Computed values

compound, symmetry, system, method, remark, result
trigonal NiAgB2F8, No. 164, -, SevenNet-l3i5 (machine-learned potential), -, Hill shear modulus 11.50 GPa; Hill-averaged Young's modulus 27.90 GPa; stiffness matrix element C11 51.12 GPa; stiffness matrix element C12 18.54 GPa; stiffness matrix element C13 8.26 GPa; stiffness matrix element C33 12.52 GPa
trigonal Fe2Co3Ge, No. 164, -, MACE-MPA-0 (machine-learned potential), -, Hill shear modulus 93.51 GPa; Hill-averaged Young's modulus 244.2 GPa; stiffness matrix element C11 380.2 GPa; stiffness matrix element C12 153.2 GPa; stiffness matrix element C13 111.1 GPa; stiffness matrix element C33 378.4 GPa
tetragonal Sc2PtGa, No. 123, using the Sc2CoGa cell parameters, r²SCAN, "doubtful: differences from other cells or methods may come from unequal k-meshes, smearings or other settings", Hill shear modulus 48.33 GPa; Hill-averaged Young's modulus 129.5 GPa; stiffness matrix element C11 186.8 GPa; stiffness matrix element C12 123.1 GPa; stiffness matrix element C13 119.3 GPa; stiffness matrix element C33 140.2 GPa
monoclinic La2Sc3GaN6, No. 6, -, PET-OMAD-S (machine-learned potential), -, Hill shear modulus 78.52 GPa; Hill-averaged Young's modulus 200.2 GPa; Poisson's ratio (Hill) 0.275; polycrystalline longitudinal sound velocity 6.472 km s⁻¹; isotropic aggregate V_S 3.608 km s⁻¹; Θ_D (elastic) 508.7 K
rhombohedral InGa3P2As2, No. 160, at a pressure of 8 GPa, r²SCAN, -, Hill shear modulus 45.73 GPa; Hill-averaged Young's modulus 120.1 GPa; stiffness matrix element C11 175.3 GPa; stiffness matrix element C12 74.85 GPa; stiffness matrix element C13 65.88 GPa
rhombohedral zinc chloride (ZnCl2), No. 166, -, rev-vdW-DF2, -, Hill shear modulus 13.39 GPa; Hill-averaged Young's modulus 34.63 GPa; stiffness matrix element C11 77.25 GPa; stiffness matrix element C12 30.61 GPa; stiffness matrix element C13 10.23 GPa
tetragonal B2AsN, No. 115, -, PBEsol, -, Hill shear modulus 165.5 GPa; Hill-averaged Young's modulus 394.8 GPa; stiffness matrix element C11 429.7 GPa; stiffness matrix element C12 93.66 GPa; stiffness matrix element C13 114.2 GPa; stiffness matrix element C33 425.3 GPa
rhombohedral CdZn6Te7, No. 160, -, MACE-MPA-0 (machine-learned potential), -, Hill shear modulus 18.54 GPa; Hill-averaged Young's modulus 48.75 GPa; stiffness matrix element C11 73.41 GPa; stiffness matrix element C12 30.99 GPa; stiffness matrix element C13 26.05 GPa; stiffness matrix element C33 80.91 GPa
trigonal YLuLa2O6, No. 164, -, PBEsol, -, Hill shear modulus 31.32 GPa; Hill-averaged Young's modulus 85.76 GPa; stiffness matrix element C11 170.6 GPa; stiffness matrix element C12 118.3 GPa; stiffness matrix element C13 67.80 GPa
monoclinic TeAsBr, No. 12, -, rev-vdW-DF2, -, Hill shear modulus 7.52 GPa; Hill-averaged Young's modulus 20.50 GPa; Poisson's ratio (Hill) 0.363
orthorhombic ZrSSe, No. 31, -, PET-MAD-S 1.6+D3(BJ) (machine-learned potential), -, Hill shear modulus 21.98 GPa; Hill-averaged Young's modulus 54.61 GPa; Poisson's ratio (Hill) 0.242
orthorhombic NbCuAl, No. 74, -, r²SCAN, -, Hill shear modulus 106.8 GPa; Hill-averaged Young's modulus 265.0 GPa; Poisson's ratio (Hill) 0.240; polycrystalline longitudinal sound velocity 6.682 km s⁻¹; isotropic aggregate V_S 3.906 km s⁻¹; Θ_D (elastic) 528.8 K